Simulation summary

wurtzite GaP (P63mc) | LDA | hole mass (harmonic mean over directions) 0.249 m_e [measured: GaP (phase not stated): hole mass 0.6 m_e (4 K)]
NbW₂CrAsP (Pm, no. 6), m/n superlattice, m = 2, n = 2 | GGA-PBE | formation energy -0.2 eV per atom
MgZnSn₂O₆ (Pm, no. 6), m/n superlattice, m = 1, n = 1 | SevenNet-0+D3(BJ) (machine-learned potential) | volume 12 Å³ per atom
PtS₂, nanosheet, parallel bilayer, S-on-S stacking | GGA-PBE | calculated band gap 1.4 eV